Computed values

α-aluminum oxide [R-3c, rhombohedral], V_Al center, charge +1, spin 1, about C1 symmetry, nucleus: O with 1 O at 1.48 Å and 2 Al at 1.99 to 2.10 Å, 2.7 Å from the atom with the most spin by PBEsol on HSE06 geometries (remark: the state is in doubt) → isotropic ¹⁷O hyperfine coupling a -5.58 MHz, axial ¹⁷O hyperfine coupling b (A∥ = a + 2b) -8.12 MHz, quadrupole coupling eQVzz/h of ¹⁷O -19.3 MHz, net spin on the atom (in its Voronoi cell) 0.097 electrons
a free-standing (100) film of 6 cation layers cut from non-polar orthorhombic (Pbcn) Hf0.5Zr0.5O2, indexed on a 4.9 × 5.7 × 5.2 Å cell, Hf and Zr in alternate planes, with 1 H2O taken up on each face per 30 Å² cell by r²SCAN+rVV10 (remark: not checked against measurements) → energy relative to the bulk monoclinic (P21/c) phase and free H2O at 0 K 458.2 meV per cation, energy of the crystal that it was cut from relative to the bulk monoclinic (P21/c) phase 131.9 meV per cation
SiH3SiH2SiH2(ads) on C54-TiSi2(111) (Si-term., 17.6 Ti/nm² preadsorbed), 1.36 nm² of surface per periodic cell by r²SCAN+rVV10//rev-vdW-DF2 (remark: the same calculation in rev-vdW-DF2 missed its lab check on clean surfaces; the program warned about an electronic state; an adsorbed state may be short-lived) → formation energy (against SiH4(g) and H2(g)) -2.65 eV, change in adsorption energy from the clean surface (positive if weaker) -1.85 eV
aqueous [Ce(H2PO4)(H2O)8]³⁺ ion, tricapped trigonal prismatic, singlet, ligand bound by 1 phosphoryl O, protonated at phosphoryl O ×2; ligand, in any protonation state: phosphate by B3LYP-D4/C-PCM with no outer waters → bond length from Ce to the ligand's phosphoryl O 2.204 Å, shortest bond length from Ce to water 2.453 Å, longest bond length from Ce to water 2.524 Å
non-crystalline Si3N4, one Ar atom, bottleneck in one glass cell, ring composition 6 Si + 6 N, center-to-nearest-atom distance 1.3 Å in the unperturbed host, shortest contact r(Ar···Si) = 2.24 Å by PBE0-D3(BJ) on r²SCAN+rVV10 geometries (remark: not checked against measurements; a learned potential made the glass; bonds of the glass change; a lower path may be missing) → barrier to permeation (highest point of the easiest path through the glass, relative to the free gas) 8.09 eV, barrier to diffusion (highest point of the easiest path through the glass, relative to the lowest site) 5.87 eV
low-k organosilicate glass (SiCOH) with a 1:1 CH3:Si ratio (Si22C22O33H66 supercell), reaction Si-O + NH3 → Si-NH2 + H-O of one molecule with one Si-O bond, one typical bond, r = 1.63 Å, θ(Si–O–Si) = 148°, nearest neighbors of attacked Si: 3 O and 1 C, of leaving O: 2 Si by PBE0-D3(BJ) on r²SCAN+rVV10 geometries (remark: barely checked against measurements; the glass is a bond-switching model; probably about 0.2 eV too low, to judge by coupled cluster on molecules) → transition-state energy (relative to the free gas and the empty glass) 1.62 eV, activation barrier (from the molecule's lowest state beside the bond) 1.64 eV
reaction MoCl4I(g) → MoCl3I(g) + Cl(g) by CCSD(T)//ωB97X-D3(BJ) (remark: not checked against measurements; some of this molecule's thresholds have a large triples correction) → bond dissociation energy at 0 K 1.90 eV
wurtzite Al0.75Sc0.25N(0001) film sandwiched between two Mo(110) electrodes under short-circuit boundary conditions, 8 cation planes thick, ordered alloy with zigzag chains of the rarer cation, bcc Mo strained to fit the film, abrupt single-domain model, at the interface that the polarization points toward by r²SCAN+rVV10 (remark: not checked against measurements; the electrode is strained by up to 6.3%) → areal density of contacts from the film's Sc to the electrode's Mo 12.5 per nm², shortest length of contacts from the film's Sc to the electrode's Mo 2.85 Å, mean length of contacts from the film's Sc to the electrode's Mo 3.33 Å
addition reaction MoOCl3 + NH3 → Mo(NH2)(OH)Cl3 in the gas phase by ωB97M-V//ωB97X-D3(BJ) (remark: not checked against measurements) → reaction enthalpy at 298 K -2.9 kJ/mol, Gibbs energy of reaction at 100 °C and 1 bar 57.3 kJ/mol, Gibbs energy of reaction at 200 °C and 1 bar 72.8 kJ/mol, Gibbs energy of reaction at 300 °C and 1 bar 87.9 kJ/mol, Gibbs energy of reaction at 400 °C and 1 bar 102.7 kJ/mol
amorphous InGaZnO4 (a-InGaZnO4), O atom (neighbours Ga at 1.83 Å (which has 4 O), Zn at 1.93 Å (3 O), Zn at 2.01 Å (4 O); 3.04 Å from the defect) at interstitial H (charge -1; as H on metal; nearest metals Zn at 1.7 Å, Zn at 1.7 Å, Ga at 2.8 Å, Zn at 3.4 Å and Ga at 3.5 Å) by HSE06 ΔSCF on r²SCAN geometries (remark: not checked against measurements; a learned potential made the glass; usually not the lowest form at this charge; includes a lasting rearrangement of the glass; without the cell's charged background, about 0.2 eV higher per unit of positive charge) → core-level O 1s binding-energy shift (relative to its element's mean in the defect-free film) -0.36 eV
the reaction CH2OH* → CH2* + OH* on Ir(211) by RPBE//rev-vdW-DF2 (remark: not checked against measurements) → reaction energy (each species adsorbed separately) -0.87 eV
(2×1) Si(100) with F on every dimer atom, one each, etch step (*Si)2(*SiF)GeF → the surface without it + GeF2(g) (GeF2 leaving, with its neighbour's F; Ge in place of the reacting Si atom), simulation cell with a 1.18 nm² cross-section parallel to the surface by HSE06-D3(BJ)//r²SCAN+rVV10 (remark: r2SCAN+rVV10 missed its lab check on barriers; a higher saddle may lie on the way; for the first to leave a perfect terrace; the saddle covers only part of the step; the saddle may be that of another motion) → activation barrier 4.34 eV, reverse barrier (from an intermediate) 0.42 eV, overall barrier (largest rise from any state to a later one, desorption included) 4.92 eV
amorphous indium gallium zinc oxide with an atomic ratio of In:Ga:Zn = 2:1:2, In atom (neighbours O at 2.03, 2.14, 2.15 and 2.63 Å; H at 1.75 Å; nearest metal In at 2.99 Å; 1.75 Å from the defect) at an O vacancy holding one H (charge +1; as H on metal; the missing O was bonded to 2 In and 2 Zn; nearest metals In at 2.1 Å, In at 2.3 Å, Zn at 2.5 Å, Zn at 3.1 Å and In at 3.7 Å) by HSE06 ΔSCF on r²SCAN geometries (remark: not checked against measurements; a learned potential made the glass; without the cell's charged background, about 0.2 eV higher per unit of positive charge) → core-level In 3d binding-energy shift (relative to its element's mean in the defect-free film) -0.04 eV
ligand exchange reaction [Ni(H2O)6]²⁺ + C3H4N2 → [Ni(C3H4N2)(H2O)5]²⁺ + H2O in water, ligand, in any protonation state: pyrazole by LC-ωPBE-D3(BJ)/SMD//B3LYP-D4 with no outer waters (remark: the same calculation in ωB97M-V/SMD missed its lab check; the method's mean absolute error on like measurements is 8.8 log units) → log10 of the binding constant at 25 °C 4.7
the gas-phase ligand exchange Ta(CH3)3Cl2 + Si2H6 → TaH(CH3)2Cl2 + CH3SiH2SiH3 by PW6B95-D3(BJ)//ωB97X-D3(BJ) (remark: not checked against measurements) → activation enthalpy at 298 K (from separated reactants, singlet path) 101.7 kJ/mol
ionizing collision of an electron with a free PHBr molecule producing PH + Br⁺ + 2e by ωB97M-V//ωB97X-D3(BJ) (remark: not checked against measurements) → thermochemical threshold energy at 0 K 14.44 eV
CF2 on fully dehydroxylated α-quartz SiO2(0001), closed by siloxane bridges, molecularly adsorbed at 0.70 per nm² by r²SCAN+rVV10 → deformation energy of the surface 0.00 eV, deformation energy of the adsorbate 0.00 eV, interaction energy of the deformed adsorbate and surface -0.20 eV, nonlocal dispersion term of the adsorption energy -0.12 eV, zero-point energy change on adsorption 0.02 eV, highest harmonic wavenumber of the adsorbate 1210 cm-1
wurtzite Al0.75Sc0.25N with La on 16.7% of the cation sites, stress-free, one quasi-random Al28Sc12La8N48 cell, single domain by r²SCAN+rVV10 (remark: this method missed its lab check) → piezoelectric constant d33 17.5 pm/V, piezoelectric constant d31 -7.7 pm/V, piezoelectric constant d15 -8.7 pm/V, piezoelectric constant d33,f of a clamped film (along c) 9.25 pm/V
amorphous indium gallium zinc oxide with an atomic ratio of In:Ga:Zn = 5:1:3, O atom (bonded to 1 In, 1 Ga and 2 Zn at 1.85 to 2.30 Å), defect-free, melt-quenched sample 2 by r2SCAN meta-GGA (remark: such values missed their lab check; a learned potential made the glass) → quadrupole coupling C_Q of ¹⁷O 4.05 MHz, field-gradient asymmetry η 0.42
monoclinic Ga2O3 (β phase, C2/m) with a substitutional Si density of 6.3×10²⁰/cm³ (1.67% of the Ga lattice sites), periodically repeated neutral dopants, site with 4 O neighbors, r2SCAN lattice constants of the pristine host, no SOC by LAK on r²SCAN geometries (remark: not checked against measurements) → Fermi level above the conduction band edge 0.814 eV
Ta(CH3)2(NH3)Cl2 on N-terminated ε-TaN(10-11) by rev-vdW-DF2 → net Bader charge on the adsorbate -0.26 e, work function change on adsorption (one adsorbate per 1.12 nm²) -0.91 eV, highest harmonic wavenumber of the adsorbate 3459 cm-1
clean TiN(100) surface, (2,4-dimethylpentadienyl)(ethylcyclopentadienyl)ruthenium adsorbed on a full inhibitor layer of aniline (bound by aniline → C6H6N* + ½ H2; 4.5 per nm²), cell footprint 1.78 nm², gas pressure set to 10 Pa by transition-state theory on rev-vdW-DF2//r²SCAN+rVV10 (remark: not checked against measurements; its electronic state is in doubt; with estimated vibrations) → log10 of the equilibrium fractional coverage by the intact molecule, ignoring reactions (250 °C) -11.3
TiO2 in the rutile structure with Mg on 1 of the Ti sites and 1 O site left vacant in 8 formula units, lowest-energy configuration found, (101) film coherently strained to RuO2, space group P1, ideal rutile axes by DFT-LDA (remark: not checked against measurements; for one orientation of the dopants; undoped rutile TiO2 comes out much too soft; includes local shifts around the defects) → mean polar displacement of Ti along a 0.001 Å, mean polar displacement of Ti along b 0.005 Å, mean polar displacement of Ti along c 0.089 Å, ionic polarization from formal charges 15.0 μC/cm²
rocksalt-TiN(001)/fcc-Al(111) interface, from bottom to top, 10:12 cell coincidence, strain no more than 3%, close-packed rows aligned by PBEsol + Landauer transport (remark: the same calculation in r2SCAN missed its lab check on sharp joins of pure metals; an idealized interface) → specific resistance 1.06 fΩ m², mean electron reflection probability (incident from the lower TiN) 51.9 %, mean electron reflection probability (incident from the upper Al) 61.9 %, Landauer conductance per area 0.5377 ×10¹⁵ S/m²